Computed values

When HfNb2V3N6 [P3m1] (+2% uniaxial strain along [11-20]) is calculated with SevenNet-0 (machine-learned potential), the energy relative to the unstrained cell is -14.03 meV/atom and the uniaxial stress, positive in tension is 3.447 GPa.
When Ba2HfZrO6 [P4/mmm] (-0.8% biaxial strain in the (110) plane) is calculated with SCAN, the energy relative to the unstrained cell is 2.267 meV/atom and the mean in-plane stress, positive in tension is -2.867 GPa.